DFT results

formula & system & theory & remark & result \\
\hline
[Fe(C6H4N3)(H2O)5]+ in aqueous media & octahedral, quintet, ligand bound by 1 ring N; ligand, in any protonation state: benzotriazole & B3LYP-D4/C-PCM with 12 explicit outer waters & - & average Fe–N(ring) bond length 2.181 Å; mean Fe–O(water) bond distance 2.175 Å; number of solute–H···OH₂ hydrogen bonds to the outer waters 9; number of H-bonds accepted by the solute from the outer waters 6 \\
aqueous [Fe(C2H3N3)(H2O)5]²⁺ & octahedral, quintet, ligand bound by 1 ring N, protonated at ring N; ligand, in any protonation state: 1,2,4-triazole & B3LYP-D4/C-PCM with 12 explicit outer waters & - & average Fe–N(ring) bond length 2.159 Å; mean Fe–O(water) bond distance 2.180 Å; number of solute–H···OH₂ hydrogen bonds to the outer waters 10; number of H-bonds accepted by the solute from the outer waters 2 \\
[Fe(C3H4N2)(OH)(H2O)4]+ in aqueous media & octahedral, quintet, ligand bound by 1 ring N, protonated at ring N; ligand, in any protonation state: pyrazole & B3LYP-D4/C-PCM with 12 explicit outer waters & - & average Fe–N(ring) bond length 2.172 Å; average iron–hydroxide bond distance 2.026 Å; mean Fe–O(water) bond distance 2.232 Å; number of solute–H···OH₂ hydrogen bonds to the outer waters 10; number of H-bonds accepted by the solute from the outer waters 5 \\
[Fe(CH3N5)(OH)(H2O)4]2+ in water & octahedral, sextet, ligand bound by 1 ring N, protonated at ring N; ligand, in any protonation state: 5-aminotetrazolate & B3LYP-D4/C-PCM with 12 explicit outer waters & - & average Fe–N(ring) bond length 2.145 Å; average iron–hydroxide bond distance 1.884 Å; mean Fe–O(water) bond distance 2.087 Å; number of solute–H···OH₂ hydrogen bonds to the outer waters 9; number of H-bonds accepted by the solute from the outer waters 3 \\
[Fe(C7H6N2)(OH)(H2O)4]2+ in water & octahedral, sextet, ligand bound by 1 ring N, protonated at ring N; ligand, in any protonation state: benzimidazole & B3LYP-D4/C-PCM with 12 explicit outer waters & - & average Fe–N(ring) bond length 2.111 Å; average iron–hydroxide bond distance 1.883 Å; mean Fe–O(water) bond distance 2.099 Å; number of solute–H···OH₂ hydrogen bonds to the outer waters 9; number of H-bonds accepted by the solute from the outer waters 2 \\
[Fe(C6H5N3)(H2O)5]3+ cation in aqueous media & octahedral, sextet, ligand bound by 1 ring N, protonated at ring N; ligand, in any protonation state: benzotriazole & B3LYP-D4/C-PCM with 12 explicit outer waters & - & average Fe–N(ring) bond length 2.138 Å; mean Fe–O(water) bond distance 2.038 Å; number of solute–H···OH₂ hydrogen bonds to the outer waters 11; number of H-bonds accepted by the solute from the outer waters 2 \\
aqueous [Fe(C3H4N2)(OH)(H2O)4]²⁺ & octahedral, sextet, ligand bound by 1 ring N, protonated at ring N; ligand, in any protonation state: imidazole & B3LYP-D4/C-PCM with 12 explicit outer waters & a structure keeps a stray imaginary mode & average Fe–N(ring) bond length 2.093 Å; average iron–hydroxide bond distance 1.863 Å; mean Fe–O(water) bond distance 2.122 Å; number of solute–H···OH₂ hydrogen bonds to the outer waters 10; number of H-bonds accepted by the solute from the outer waters 3 \\
aqueous [Fe(C2H3N3)(H2O)5]³⁺ & octahedral, sextet, ligand bound by 1 ring N, protonated at ring N; ligand, in any protonation state: 1,2,3-triazole & B3LYP-D4/C-PCM with 12 explicit outer waters & - & average Fe–N(ring) bond length 2.137 Å; mean Fe–O(water) bond distance 2.034 Å; number of solute–H···OH₂ hydrogen bonds to the outer waters 11; number of H-bonds accepted by the solute from the outer waters 1 \\